First-principles data

compound & system & functional & remark & result \\
\hline
W(110)-(2×1) with 0.5 ML of O in threefold hollow sites & Ti atom (in C6H18N3Ti; bonded to 3 N, and to 2 O of the surface) of the adsorbed product of the step Ti(NMe2)4 → Ti(NMe2)3* + NMe2*, coverage = 0.88/nm2 & RPBE ΔSCF on r²SCAN+rVV10 geometries & its lab check passed, but had no case like this; its calibration, in a metal, may not carry over; the product may have lower forms; less sure for a transition metal in a compound & Ti 2p3/2 core-level binding energy (CLBE, Fermi-level reference, aligned to one measured peak) 455.22 eV \\
bare (110) surface of rutile TiO2 & surface Ti atom (bonded to 5 O, and to C of the adsorbate; 0.9 Å below the adsorbate-free surface's top heavy atom) beside the adsorbed product of the step ZnEt2 → ZnEt* + Et*, coverage = 0.87/nm2 & HSE06 ΔSCF on r²SCAN+rVV10 geometries & its lab check passed, but had no case like this; its calibration, in a metal, may not carry over; the product may have lower forms; less sure, as electrons probably drifted into a level that the hole pulls down; less sure for a transition metal in a compound & Ti 2p3/2 BE (vs. E_vac of the adsorbate-free surface, one-point calibration to experiment) 463.29 eV \\